HCO* on TiSi2(131) (C54 phase, Si/Ti termination, cell with a < b < c) by rev-vdW-DF2 → net atoms-in-molecules (AIM) charge of the adsorbate -1.46 e, ΔΦ (after minus before adsorption) at one adsorbate per 1.11 nm² 0.24 eV, maximum harmonic vibrational wavenumber of the adsorbate 2578 1/cm
aqueous conversion of [Zn(NO3)(H2O)5]⁺ (octahedral, singlet, ligand bound by 1 O) to [Zn(NO3)(H2O)4]⁺ (octahedral, singlet, ligand bound by 2 O), balanced by liquid water; ligand, in any protonation state: nitrate by ωB97M-V/SMD//B3LYP-D4 with no outer waters (remark: not checked against measurements) → change in standard Gibbs free energy at 25 °C -5.2 kJ/mol
rearranged model of NH2- and NH-bearing amorphous Si3N4 with Br replacing NH2 at an areal density of 0.9 nm⁻², in-plane supercell area: 1.16 nm2 by r²SCAN+rVV10 (remark: from a provisional projection; one patch of a glass that a learned potential made) → initial-state average ICOHP of the back bonds to N left unbroken, for surface Si that gains 1 added Br neighbors -7.95 eV, back-bond strength as mean ICOHP after modification, intact Si–N bonds of surface Si bonded to 1 added Br -8.15 eV
monoclinic zirconia, F dopant on an O site neighboring a Si dopant on a Zr site, charge -1, at a 4-fold site of O, C1 symmetry, atom: the defect's F, with 3 Zr, 3 O and 1 Si as neighbours by r²SCAN → maximum eigenvalue of the atom's 3×3 on-site Hessian block (all other atoms frozen) 9.90 eV/Å², second-largest eigenvalue of the single-atom Hessian (all other atoms frozen) 8.59 eV/Å², on-site IFC (softest axis, other atoms fixed) 6.74 eV/Å²
Sb-doped puckered SnSe monolayer, Sb on the Sn sublattice, free-standing by r²SCAN+rVV10 (remark: a lower bound, as the guest's own compounds aren't counted; not checked against measurements) → neutral defect formation energy under Sn-rich conditions, with μ_Sb referenced to solid Sb 1.33 eV, neutral defect formation energy under Se-rich conditions, with μ_Sb referenced to solid Sb 0.68 eV
Mo(C2H5)F3(ads) → Mo(C2H5)F2(ads) + F(ads) on the Mo(110) surface by harmonic transition-state theory on rev-vdW-DF2 (remark: this method missed its lab check on barriers; the saddle has no imaginary mode on a rigid slab) → log₁₀ of the forward rate constant k_f (s⁻¹) at 200 °C 8.7, log₁₀ of the forward rate constant k_f (s⁻¹) at 300 °C 9.5, log₁₀ of the forward rate constant k_f (s⁻¹) at 400 °C 10.1, 300 °C reverse rate constant per site at unit coverages, log10(k/s⁻¹) 8.6
fluorinated MgO (111) facet (13.1 bridging F/nm² before exchange) that has lost 4.4 O/nm² and gained 2 F for every O lost, removal of one surface atom as MgF2(g), in-plane supercell area: 0.92 nm2 by r²SCAN+rVV10 (remark: not checked against measurements; a rebuilt layer, which a real surface needn't reach; an upper bound) → ΔE_removal at the most favorable site found, with any ligands drawn from the surface 4.76 eV
amorphous InGaZnO4 cooled from the melt at 3 K/ps, O atom (bonded to 1 In, 1 Ga and 1 Zn; 2.78 Å from the defect) at an O vacancy (charge +2; the missing O was bonded to 2 In, 1 Ga and 1 Zn; nearest metals Zn at 2.0 Å, In at 2.4 Å, Ga at 2.6 Å, In at 2.8 Å and Zn at 3.2 Å) by r²SCAN (remark: not checked against measurements; a learned potential made the glass; without the cell's charged background, about 0.2 eV higher per unit of positive charge; with the core hole its sign may differ) → initial-state contribution to the O 1s binding energy shift from the average over O atoms in the defect-free film -0.35 eV, ΔE_B(O 1s, initial state) with respect to the same site in the defect-free cell 0.07 eV
dissociative electron ionization of gaseous GaH3(NH3) to GaH3⁺ (as an ion–neutral complex), NH3 and 2 electrons by ωB97M-V//ωB97X-D3(BJ) (remark: not checked against measurements) → 0 K thermochemical threshold energy 11.05 eV
the gas-phase dissociative electron attachment e⁻ + n-C3F7OCH3 → C2F5⁻ + CH3OCF2, parent molecule: heptafluoropropyl methyl ether by B2GP-PLYP-D3(BJ)//ωB97X-D3(BJ) (remark: not checked against measurements) → 0 K thermochemical threshold energy 1.99 eV
reaction SnCl4(g) + SiH2Cl2(g) → Sn(SiHCl2)Cl3(g) + HCl(g) by CCSD(T)//ωB97X-D3(BJ) (remark: not checked against measurements; its basis overbinds saddles with such heavy atoms, so the barrier is probably too low) → enthalpy barrier at 298 K with respect to the free reactants on the singlet potential energy surface 219.7 kJ/mol
peroxide defect formed by hole self-trapping (charge state +2) in amorphous In-Ga-Zn-O (In:Ga:Zn = 2:1:2), average taken over sites lying at the VB edge E_V by r²SCAN (remark: a learned potential made the glass; not checked against measurements, and a related check on crystals missed) → (0/+2) charge transition level below the CBM 1.32 eV, (0/+2) charge transition level above the VBM -0.09 eV
bare Rh(111), P atom (bonded to 3 Rh of the surface) of reacted PCl3 (split into P (on Rh) and 3 × Cl (on Rh)), coverage 1.01 per nm² by RPBE ΔSCF on r²SCAN+rVV10 geometries (remark: not checked against measurements; other products may be lower) → ΔBE(P 2p3/2) vs. P bonded to 3 Cl in gas-phase PCl3, after adding the work function Φ of the adsorbate-free surface -6.07 eV
wurtzite AlN co-doped with Mg (8.33% of cation sites) and Ti (8.33% of cation sites), (0001)-oriented film at -1% biaxial strain, single Al40Mg4Ti4N48 special quasirandom structure by r²SCAN+rVV10 → mean Bader net atomic charge on aluminum 2.50 e, mean Bader net atomic charge on magnesium 1.69 e, mean Bader net atomic charge on titanium 2.04 e, mean Bader net atomic charge on nitrogen -2.39 e
4H-silicon carbide, Si on the C site neighboring an interstitial H atom, 4H polytype, charge -1, Cs symmetry, local vibrational mode: the 2nd highest of 3 by r²SCAN → deuterium isotopic shift Δν in the harmonic approximation (D substituted for the defect H) -384.8 1/cm, ratio of harmonic wavenumbers before and after replacing the H atom in the defect with deuterium 1.357
*SiH2OCH3 → *CH3O + *SiH2 on the Si-terminated (10-12) facet of TaSi2 by harmonic transition-state theory on optB88-vdW//rev-vdW-DF2 (remark: the same calculation in rev-vdW-DF2 missed its lab check on barriers; the surface itself rearranges) → log₁₀ of the forward rate constant k_f (s⁻¹) at 200 °C 10.3, log₁₀ of the forward rate constant k_f (s⁻¹) at 300 °C 10.8, log₁₀ of the forward rate constant k_f (s⁻¹) at 400 °C 11.1
Ir(111) (clean surface), C atom (bonded to O and Co, and to Ir of the surface) of intact adsorbed CoCp(CO)2, surface coverage 0.98 nm⁻² by r²SCAN+rVV10 (remark: partly dissociated, with a bond stretched by over 18%; at best metastable, as a reacted form is lower) → d(C–O) 1.17 Å, d(C–Co) 2.03 Å, C–Ir bond length to the surface 1.91 Å, height relative to the topmost heavy atom of the surface before adsorption 2.1 Å
inward diffusion of H at the Si-terminated NiSi2(111) surface, 2.0 H atoms/nm², from its most stable site on the surface to that up to 2.58 Å deep by r²SCAN+rVV10 on rescaled rev-vdW-DF2 geometries (remark: not checked against measurements) → energy barrier for the entire pathway, neglecting zero-point vibrational energy 2.00 eV
Σ5 (310)[001] symmetric tilt CSL boundary in L1₂ Al3Sc with Al substituted by Si, one impurity atom per 1.06 nm² by GGA-PBEsol (remark: not checked against measurements) → solute segregation energy to the energetically preferred site from a substitutional site in bulk Al3Sc (negative if bound) -0.49 eV
bare TiN(100), reaction Ru(PhEt)(Et-chd) → Ru(PhEt)* + Et-chd* (Ru(PhEt)(Et-chd) = (1-ethyl-1,4-cyclohexadiene)(ethylbenzene)ruthenium), 1.16 nm² cell by r²SCAN+rVV10 (remark: this method missed its lab check on barriers; a lower path may exist; a lower, reacted state exists; crowded by its periodic images; other bonds change too; the saddle may be that of another motion) → E_a from the adsorbed state 1.35 eV
the gas-phase reaction TiCp(OMe)3 + H2O → Ti(OH)(OMe)3 + CpH by CCSD(T)//PBE0-D3(BJ) (remark: not checked against measurements) → ΔH_rxn at 298 K 18.3 kJ/mol
reaction Al(CH3)ClF* → Al(CH3)F* + Cl* on γ-TiAl(110) by non-spin-polarized r²SCAN+rVV10//rev-vdW-DF2 (remark: the same calculation in rev-vdW-DF2 missed its lab check; these minima needn't be the lowest) → E_a (forward, from the last local minimum before the TS) 0.303 eV, transition-state energy relative to the local minimum just after it on the reaction path 0.050 eV
near-interfacial V_O defect with one H atom added, a-HfO2 on a-In3GaZn2O8, a-HfO2 side of interface 1, d = 0.8 Å by TASK (remark: one site in one model; the passivant doesn't stay bonded at the defect; the defect moves or rebonds away from this site; the same calculation in HSE06 missed its lab check) → E(+3/+1) − E_V, with E_V of amorphous In3GaZn2O8 2.01 eV
alpha-quartz SiO2 (P3221), P on Si's site next to a vacancy of O, charge 0, spin 1/2, about C1 symmetry, nucleus: Si with 3 O at 1.64 Å, with the most spin by PBEsol on HSE06 geometries (remark: the isotropic part lacks core polarization) → Fermi-contact hyperfine coupling a for silicon-29 -922 MHz, axial spin-dipolar term b of the ²⁹Si A-tensor (A∥ = a_iso + 2b) -36.0 MHz
BN (F-43m), Zn on B's site, charge +1, 2 unpaired electrons, no free-carrier scattering, 1e20 defects/cm³ by PBEsol (partly with r²SCAN force constants) + T-matrix and Boltzmann transport (remark: the same calculation in r2SCAN missed its lab check on dopants that give free carriers; the defect's scattering is probably a little low; leaves out scattering by the defect's spin or reorientation; rough, as its spin state depends on the k-points) → 200 K lattice thermal conductivity 452 W/mK, 400 K lattice thermal conductivity 280 W/mK, 600 K lattice thermal conductivity 242 W/mK
(21-30) 180° domain wall in wurtzite CdSe, stepped IDB* (a kink each 2½ cells), propagating through movement of those kinks by r²SCAN+rVV10 → average bond length of Cd in the domain interior 2.643 Å, average cadmium bond length at the domain wall 2.645 Å, mean cadmium bond length at the transition state of the moving domain wall 2.639 Å
an isolated pair of neutral Zn and Ba atoms, lowest electronic state found, relative to the separate atoms by scalar-relativistic CCSD(T) (remark: not checked against measurements) → energy relative to the separated atoms at R = 1.6 Å 18.29 eV, energy relative to the separated atoms at R = 1.8 Å 9.817 eV, energy relative to the separated atoms at R = 2 Å 5.668 eV, energy relative to the separated atoms at R = 2.2 Å 3.514 eV, energy relative to the separated atoms at R = 2.4 Å 2.252 eV, energy relative to the separated atoms at R = 2.6 Å 1.450 eV
amorphous InGaZnO_x (In/Ga/Zn molar ratio 2/1/1), O atom (bonded to 3 In and 1 Zn; 3.25 Å from the defect) at interstitial H (charge -1; as a hydroxyl; nearest metals Ga at 2.3 Å, Zn at 2.5 Å, In at 2.7 Å, In at 2.8 Å and Zn at 2.8 Å) by r²SCAN (remark: not checked against measurements; a learned potential made the glass; it may ionize in a larger cell; metals trap two of the electrons, and in HSE06 such forms are almost never as stable as charge +1; includes a lasting rearrangement of the glass; without the cell's charged background, about 0.2 eV higher per unit of positive charge; with the core hole its sign may differ) → initial-state contribution to the O 1s binding energy shift from the average over O atoms in the defect-free film 0.01 eV, ΔE_B(O 1s, initial state) with respect to the same site in the defect-free cell -0.49 eV
reaction Mo(Cp)* + H* → Mo* + CpH* on Si-terminated hexagonal MoSi2(10-11) by rev-vdW-DF2 (remark: this method puts whole depositions too far uphill) → Δ_rE for separately adsorbed species 1.93 eV
ZnO (P63mc) with Si on 2.78% of the Zn sites (1.2×10²¹ cm⁻³), periodic array of neutral dopants, at the undoped r2SCAN lattice, no spin-orbit coupling by HSE06 on r²SCAN geometries (remark: this method missed its lab check) → conductivity effective mass along c (pristine host, rigid-band model, same electron density) 0.520 m_e, optical effective mass perpendicular to the c axis (undoped host, rigid bands, same electron concentration) 0.540 m_e
amorphous InGaZnO_x (In/Ga/Zn molar ratio 1/3/2), Zn atom (bonded to 4 O at 1.90 to 2.17 Å), pristine structure from quench run 7 by r²SCAN (remark: such values missed their lab check; a learned potential made the glass) → C_Q(⁶⁷Zn) -28.5 MHz, EFG tensor asymmetry 0.45
Pt2NiGe (platinum nickel germanide) (Fmmm), r2SCAN-relaxed structure, a < b < c by HSE → average Fermi velocity 4.00 ×10⁵ m/s